[r²SCAN ΔSCF] wurtzite GaN (No. 186), Rh interstitial, charge +3, atom: Rh with 6 N at 2.15 to 2.21 Å and 6 Ga at 2.32 to 2.76 Å, part of the defect (remark: such values missed their lab check, which had only other elements; less sure, as charge may have moved towards the hole): core-level Rh 3d binding-energy shift (relative to interstitial Rh at charge -1) = 5.30 eV, final-state (screening) part of the Rh 3d shift (relative to interstitial Rh at charge -1) = -0.21 eV